DFT results

At the vdW-DF-cx level, orthorhombic CuInHfO₄ in Imma shows a mean electron effective mass of 0.62 m_e.
According to r²SCAN, monoclinic Al₄PAs₃ in Pm (remark: doubtful) has a mean electron effective mass of 0.31 m_e.
At the PBE+D3(BJ) level, monoclinic HfSn₂S₅Se in Cm shows a mean electron effective mass of 0.75 m_e.
According to PBE+D3(BJ), a freestanding sheet of monoclinic ZnPS₃ in C2/m (number of layers: 1) has a mean electron effective mass of 0.26 m_e.
According to GLLB-SC, orthorhombic molybdic oxide has a mean electron effective mass of 1.09 m_e.
According to r²SCAN, triclinic Ga₁₀AlInP₁₀As₂ in P1 has a mean electron effective mass of 0.26 m_e.
According to LDA, a sheet of BiTeI in P3m1 (1 layer) has a mean electron effective mass of 0.16 m_e.
At the r²SCAN level, monoclinic Mg₂CdHg₃Te₆ in C2 shows a mean electron effective mass of 0.07 m_e.
At the r²SCAN level, monoclinic YAl₅N₆ in P2/m shows a mean electron effective mass of 0.45 m_e.
At the rev-vdW-DF2 level, In4TeSeS2 in Pm shows a mean electron effective mass of 0.09 m_e.
According to LDA, a freestanding sheet of delta-gallium(II) selenide in P6₃mc (number of layers: 2) has a mean electron effective mass of 0.13 m_e.
At the GGA-PBE level, tetragonal Bi₄ZnCdS₈ in I-4 (remark: doubtful) shows a mean electron effective mass of 0.24 m_e.
According to LDA, monoclinic magnesium cyanamide in C2/m (remark: doubtful) has a mean electron effective mass of 0.92 m_e.
According to rev-vdW-DF2, a freestanding sheet of orthorhombic germanium monosulfide in Pnma (number of layers: 3) has a mean electron effective mass of 1.55 m_e.
According to LDA, rock-salt SrSe in Fm-3m has a mean electron effective mass of 0.35 m_e.
According to GLLB-SC, monoclinic Sn₂PtS₂Se₄ in Cm has a mean electron effective mass of 0.35 m_e.